Computed values

formula; symmetry; case; functional; result
TiPt5P; P4/mmm; on the lattice of ScPt5P; OFR2; density of states within about 0.2 eV of the Fermi energy 0.593 states/eV per atom
TiPdS2; R-3m; -; hybrid DFT (HSE06); "density of states within about 0.2 eV of the Fermi energy 0.275 states/eV per atom; Fermi-surface average of v_F 3.224 10⁵ m/s"
AgCu2AsSe4; I-42m; -; TASK; density of states within about 0.2 eV of the Fermi energy 0.053 states/eV per atom
ZrTiAs2; P-6m2; -; DFT-PBEsol; "density of states within about 0.2 eV of the Fermi energy 0.372 states/eV per atom; Voigt–Reuss–Hill shear modulus 73.40 GPa; VRH-averaged elastic modulus E 185.3 GPa; C11 190.4 GPa; C12 88.30 GPa; C13 99.76 GPa"
Co2RuSi2; I4/mmm; under biaxial strain of +2% in the (001) plane; mBEEF; "density of states within about 0.2 eV of the Fermi energy 0.501 states/eV per atom; spin polarisation of the electronic states near the Fermi level -54.27 %; maximum site-projected spin moment 1.281 μ_B; strain energy -14.77 meV per atom; mean biaxial stress (tension positive) 2.140 GPa"
EuMoCoP2; I-4m2; -; PBEsol+SOC; "density of states within about 0.2 eV of the Fermi energy 1.203 states/eV per atom; maximum site-projected spin moment 6.427 μ_B; largest single-atom μ_orb (magnitude) 0.358 μ_B"
SrAu4ZnIn; I-4m2; -; DFT (r2SCAN); density of states within about 0.2 eV of the Fermi energy 0.358 states/eV per atom
LaIrGa3; I4mm; -; DFT (LDA); density of states within about 0.2 eV of the Fermi energy 0.561 states/eV per atom